Computed values

cubic LiRh₂In in Fm3̄m, cubic; r²SCAN; volume: 14.8 Å³/atom
tetragonal NaMn₂SbSe in I4mm, tetragonal; r²SCAN; density: 4.30 g/cm³; energy above competing phases: 49 meV/atom; cohesive energy: 3.16 eV/atom